DFT results

Q: What does HSE06 give for In3AuBi4 in I-42m (remark: without LO-TO splitting)?
A: The highest optical phonon frequency at Γ is 144 cm-1.

Q: What does PET-OMat-S (machine-learned potential) give for Ga7P3As2Sb2 in R3m (+3.6% shear strain between [11-20] and [0001]) (remark: without LO-TO splitting)?
A: The highest optical phonon frequency at Γ is 347 cm-1.

Task: estimate the PBEsol result for Cd2Ge2AsP3 in C2 (+1% uniaxial strain along [100]) (remark: without LO-TO splitting).
Answer: highest optical phonon frequency at Γ 366 cm-1

Q: What does r2SCAN give for ordered InP0.4As0.2Sb0.4 in R3m (remark: without LO-TO splitting)?
A: The highest optical phonon frequency at Γ is 312 cm-1.